Compound; Case; Method; Remark; Result
amorphous Al2O3 with 7.2 OH per nm²; "reaction O-H* + MoCl5 → O-MoCl4* + HCl at a full inhibitor layer of butylsilane (bound by SiH3(nBu) + H* → SiC4H11* + H2; 2.7 per nm²), less one molecule per cell,, 1.11 nm² cell, gas at 10 Pa"; transition-state theory on r2SCAN+rVV10; "not checked against measurements; one patch of a glass that a learned potential made; the slab has a lower form; with estimated vibrations"; "log10 of the net rate per site in s⁻¹, ignoring competing reactions (250 °C) 1.9; log10 of the net rate per site in s⁻¹, ignoring competing reactions (400 °C) 1.2; log10 of the net rate per site in s⁻¹, ignoring competing reactions (550 °C) 0.8"
clean (110) facet of W; "reaction Mo(cht)(CO)3 → C10H7MoO3* + H* (by C-H scission; Mo(cht)(CO)3 = tricarbonyl(cycloheptatriene)molybdenum) at a full inhibitor layer of acetic acid (bound by AcOH → C2H3O2* + ½ H2; 7.4 per nm²), 1.48 nm² supercell, gas pressure 10 Pa"; transition-state theory on rev-vdW-DF2//r2SCAN+rVV10; "not checked against measurements; from a constrained structure, not a true saddle; the final products' energy is unknown; the inhibitors move aside, over an unknown barrier; with estimated vibrations"; "log10 of the net rate per site in s⁻¹, ignoring competing reactions (150 °C) -84.2; log10 of the net rate per site in s⁻¹, ignoring competing reactions (250 °C) -69.0; log10 of the net rate per site in s⁻¹, ignoring competing reactions (350 °C) -58.7"
Si(100)-(2×1), with one OH and one H on each dimer, and every OH on the same side of the row; reaction MoO2Cl2 → MoOCl2(H)* + O* (in which the surface's Si-Si bond parts, with what it took from the surface in brackets), 1.18 nm² cell, gas at 10 Pa; transition-state theory on r2SCAN+rVV10; "this method missed its lab check on sticking probabilities; other bonds change too; with estimated vibrations"; "log10 of the net rate per site in s⁻¹, ignoring competing reactions (150 °C) -4.4; log10 of the net rate per site in s⁻¹, ignoring competing reactions (250 °C) -3.8; log10 of the net rate per site in s⁻¹, ignoring competing reactions (350 °C) -3.4; log10 of the net rate per site in s⁻¹, ignoring competing reactions (450 °C) -3.0"
bare TiN(100); "reaction [C4H9S]* + Mo(cht)(CO)3 → [C4H9S]Mo(cht)(CO)2* + CO (Mo(cht)(CO)3 = tricarbonyl(cycloheptatriene)molybdenum) at a full inhibitor layer of butanethiol (bound by BuSH → C4H9S* + ½ H2; 5.6 per nm²), 1.78 nm² cell, gas at 10 Pa"; transition-state theory on rev-vdW-DF2//r2SCAN+rVV10; "not checked against measurements; from a constrained structure, not a true saddle; its electronic state is in doubt; the final products' energy is unknown; the reference layer relaxed to a lower form; with estimated vibrations"; "log10 of the net rate per site in s⁻¹, ignoring competing reactions (150 °C) -66.0; log10 of the net rate per site in s⁻¹, ignoring competing reactions (250 °C) -54.0; log10 of the net rate per site in s⁻¹, ignoring competing reactions (350 °C) -45.8"
amorphous SiO₂ with 4.1 OH/nm²; "reaction O-H* + MoO2Cl2 → O-MoO2Cl* + HCl at a full inhibitor layer of (dimethylamino)trimethylsilane (bound by SiMe3(NMe2) + H* → SiC3H9* + C2H7N; 2.8 per nm²), 1.45 nm² supercell, gas pressure 10 Pa"; transition-state theory on HSE06-D3(BJ)//r2SCAN+rVV10; "not checked against measurements; one patch of a glass that a learned potential made; the slab has a lower form; with estimated vibrations"; "log10 of the net rate per site in s⁻¹, ignoring competing reactions (250 °C) -7.6; log10 of the net rate per site in s⁻¹, ignoring competing reactions (400 °C) -6.2; log10 of the net rate per site in s⁻¹, ignoring competing reactions (550 °C) -5.2"
bare Mo(110); "reaction AcOH → C2H3O* + O* + H* (in which further bonds part too; AcOH = acetic acid), 1.12 nm² cell, gas at 10 Pa"; transition-state theory on r2SCAN+rVV10; "this method missed its lab check on sticking probabilities; other bonds change too; the adsorbed molecule has a nearly broken bond"; "log10 of the net rate per site in s⁻¹, ignoring competing reactions (150 °C) 4.5; log10 of the net rate per site in s⁻¹, ignoring competing reactions (250 °C) 4.5; log10 of the net rate per site in s⁻¹, ignoring competing reactions (350 °C) 4.4; log10 of the net rate per site in s⁻¹, ignoring competing reactions (450 °C) 4.4"
a-Si₃N₄ surface bearing 4.3 NH₂ groups and 4.3 NH groups per nm²; reaction N-H* + SiHCl3 → N-SiCl3* + H2, 1.16 nm² supercell, gas pressure 10 Pa; transition-state theory on rev-vdW-DF2//r2SCAN+rVV10; "this method missed its lab check on sticking probabilities; includes a surface proton's move; its edge-sharing tetrahedra may be unusually reactive; one patch of a glass that a learned potential made; other bonds change too; the slab has a lower form; with estimated vibrations"; "log10 of the net rate per site in s⁻¹, ignoring competing reactions (150 °C) -2.7; log10 of the net rate per site in s⁻¹, ignoring competing reactions (250 °C) -2.4; log10 of the net rate per site in s⁻¹, ignoring competing reactions (350 °C) -2.2; log10 of the net rate per site in s⁻¹, ignoring competing reactions (450 °C) -2.0"
Ru(0001) with a (2×2) overlayer of 0.25 ML O in hcp hollow sites; "reaction BuSH → SBu* + H* (by S-H scission, on the surface's metal atoms; BuSH = butanethiol), 1.01 nm² supercell, gas pressure 10 Pa"; transition-state theory on optB88-vdW//r2SCAN+rVV10; "r2SCAN+rVV10 missed its lab check on sticking probabilities; with estimated vibrations"; "log10 of the net rate per site in s⁻¹, ignoring competing reactions (150 °C) 4.4; log10 of the net rate per site in s⁻¹, ignoring competing reactions (250 °C) 4.4; log10 of the net rate per site in s⁻¹, ignoring competing reactions (350 °C) 4.3; log10 of the net rate per site in s⁻¹, ignoring competing reactions (450 °C) 4.3"
amorphous HfO2 with 6.7 OH per nm²; "reaction Hf(NMe2)4 → HfC8H24N4(H)* (in which the surface's O-H bond parts, with what it took from the surface in brackets; Hf(NMe2)4 = tetrakis(dimethylamido)hafnium) at a full inhibitor layer of 3-hexyne (bound by hexyne + H* → C6H11*; 2.5 per nm²), 1.19 nm² cell, gas at 10 Pa"; transition-state theory on r2SCAN+rVV10; "not checked against measurements; a product has no bond to the surface, and might desorb; one patch of a glass that a learned potential made; the product can fall back, so it assumes a further step that takes 1 s; with estimated vibrations"; "log10 of the net rate per site in s⁻¹, ignoring competing reactions (150 °C) -18.1; log10 of the net rate per site in s⁻¹, ignoring competing reactions (250 °C) -18.6; log10 of the net rate per site in s⁻¹, ignoring competing reactions (350 °C) -18.9"
clean (111) facet of Cu; "reaction MoO2Cl2 → MoO2Cl* + Cl* at a full inhibitor layer of acetylacetone (enol) (bound by Hacac → C5H7O2* + ½ H2; 2.7 per nm²), 1.48 nm² supercell, gas pressure 10 Pa"; transition-state theory on r2SCAN+rVV10; "not checked against measurements; from a constrained structure, not a true saddle; the adsorbed precursor is ionized, so this holds only at about one per cell; the inhibitors move aside, over an unknown barrier; the product can fall back, so it assumes a further step that takes 1 s; the top may be a constrained point on the way into the layer; with estimated vibrations"; "log10 of the net rate per site in s⁻¹, ignoring competing reactions (250 °C) 4.0; log10 of the net rate per site in s⁻¹, ignoring competing reactions (400 °C) 1.8; log10 of the net rate per site in s⁻¹, ignoring competing reactions (550 °C) -0.8"
amorphous Si₂N₂O surface model with NH₂, OH and NH groups at respective areal densities of 1.7, 3.4 and 3.4 nm⁻²; "reaction O-H* + HfCl4 → O-HfCl3* + HCl at a full inhibitor layer of (dimethylamino)trimethylsilane (bound by SiMe3(NMe2) + H* → SiC3H9* + C2H7N; 2.5 per nm²), 1.18 nm² supercell, gas pressure 10 Pa"; transition-state theory on r2SCAN+rVV10; "not checked against measurements; from a constrained structure, not a true saddle; its edge-sharing tetrahedra may be unusually reactive; one patch of a glass that a learned potential made; the slab has a lower form; with estimated vibrations"; "log10 of the net rate per site in s⁻¹, ignoring competing reactions (150 °C) -21.3; log10 of the net rate per site in s⁻¹, ignoring competing reactions (250 °C) -17.5; log10 of the net rate per site in s⁻¹, ignoring competing reactions (350 °C) -14.9"
amorphous Ta₂O₅ with 4.7 OH/nm²; "reaction O-H* + MoCl5 → O-MoCl4* + HCl at a full inhibitor layer of acetylacetone (enol) (bound by Hacac + OH* → C5H7O2* + H2O; 3.1 per nm²), 1.27 nm² supercell, gas pressure 10 Pa"; transition-state theory on r2SCAN+rVV10; "not checked against measurements; one patch of a glass that a learned potential made; the slab has a lower form; with estimated vibrations"; "log10 of the net rate per site in s⁻¹, ignoring competing reactions (250 °C) -2.8; log10 of the net rate per site in s⁻¹, ignoring competing reactions (400 °C) -2.3; log10 of the net rate per site in s⁻¹, ignoring competing reactions (550 °C) -1.9"